Calculated properties

* Al2SbTe4 [P4/nnc]: r2SCAN+rVV10 shifted to the HSE06 gap computed onset above band gap 0.21 eV, onset of direct absorption at 10 per μm 2.23 eV, direct absorption at 589 nm 0.31 per μm, efficiency of an ideal solar cell 0.5 μm thick by direct absorption 18.0 %
* IrSeI [C2/m]: r2SCAN+rVV10 shifted to the HSE06 gap refractive index at long wavelengths 3.26, electronic permittivity 10.6, refractive index at 589 nm 4.27, birefringence at long wavelengths 0.564, birefringence at 589 nm 1.009, onset of direct absorption at 1 per μm 1.78 eV